Compound, Space group, Functional, Unit-cell parameter a [Å], Lattice parameter b [Å], c [Å], Crystallographic density Dx [g/cm³], Average distance from each atom to its closest neighbor [Å], Shortest center-to-vertex distance in the Si coordination polyhedron [Å], observed
hafnium silicate, No. 65, PBE, 6.371, 6.563, 2.971, 7.232, 1.862, 1.781, "HfSiO4 (hafnon, I41/amd): density 6.976 g/cm³ (X-ray)"